First-principles data

With DFT-r2SCAN, we obtain for C on Si's site next to interstitial H in diamond cubic Si (space group Fd-3m) (charge -1, C3v symmetry, atom: the defect's C, with 1 H and 3 Si as neighbours) a highest single-atom vibrational wavenumber with all other atoms frozen of 765 cm⁻¹, an Einstein wavenumber along the intermediate principal axis (all other atoms fixed) of 639 cm⁻¹ and an Einstein wavenumber along the softest principal axis (all other atoms fixed) of 626 cm⁻¹. Calculations on C in an interstitial position (C(i)) in alpha-Al2O3 (space group R-3c, #167) (charge 0, C1 symmetry, atom: the defect's C, with 1 O and 2 Al as neighbours) with DFT-r2SCAN yield a highest single-atom vibrational wavenumber with all other atoms frozen of 1055 cm⁻¹, an Einstein wavenumber along the intermediate principal axis (all other atoms fixed) of 860 cm⁻¹ and an Einstein wavenumber along the softest principal axis (all other atoms fixed) of 543 cm⁻¹. Calculations on As on Si's site next to C on Si's site in alpha-quartz SiO2 (space group P3221) (charge +1, C1 symmetry, atom: the defect's C, with 3 O as neighbours) with DFT-r2SCAN yield a highest single-atom vibrational wavenumber with all other atoms frozen of 1303 cm⁻¹, an Einstein wavenumber along the intermediate principal axis (all other atoms fixed) of 1270 cm⁻¹ and an Einstein wavenumber along the softest principal axis (all other atoms fixed) of 604 cm⁻¹. Calculations on Si on N's site in beta-Si3N4 (space group P63/m) (charge +1, C3 symmetry, atom: the defect's Si, with 1 N and 3 Si as neighbours) with RPBE at r2SCAN's lattice yield a highest single-atom vibrational wavenumber with all other atoms frozen of 547 cm⁻¹. With DFT-r2SCAN, we obtain for interstitial O (O(i)) in monoclinic HfO2 (charge -2, C1 symmetry, atom: the defect's O, with 3 Hf and 4 O as neighbours) a highest single-atom vibrational wavenumber with all other atoms frozen of 615 cm⁻¹, an Einstein wavenumber along the intermediate principal axis (all other atoms fixed) of 547 cm⁻¹ and an Einstein wavenumber along the softest principal axis (all other atoms fixed) of 347 cm⁻¹. With RPBE at r2SCAN's lattice, we obtain for B in an interstitial position (B(i)) in 4H-SiC (4H polytype, charge +2, C3v symmetry, atom: the defect's B, with 3 C and 3 Si as neighbours) a highest single-atom vibrational wavenumber with all other atoms frozen of 671 cm⁻¹. With DFT-r2SCAN, we obtain for the Be–C complex (Be(B)–C(N)) in zincblende BN (charge 0, C3v symmetry, atom: the defect's Be, with 3 N and 1 C as neighbours) a highest single-atom vibrational wavenumber with all other atoms frozen of 926 cm⁻¹, an Einstein wavenumber along the intermediate principal axis (all other atoms fixed) of 905 cm⁻¹ and an Einstein wavenumber along the softest principal axis (all other atoms fixed) of 524 cm⁻¹. Calculations on Si on Zr's site next to interstitial H in monoclinic ZrO2 (space group P21/c) (charge +1, C1 symmetry, atom: the defect's Si, with 4 O as neighbours) with DFT-r2SCAN yield a highest single-atom vibrational wavenumber with all other atoms frozen of 662 cm⁻¹, an Einstein wavenumber along the intermediate principal axis (all other atoms fixed) of 653 cm⁻¹ and an Einstein wavenumber along the softest principal axis (all other atoms fixed) of 562 cm⁻¹. With HSE06 at r2SCAN's lattice, we obtain for the N–S complex (N(C)–S(C)) in cubic diamond (C) (charge +1, C3v symmetry, atom: the defect's N, with 3 C as neighbours) a highest single-atom vibrational wavenumber with all other atoms frozen of 1046 cm⁻¹.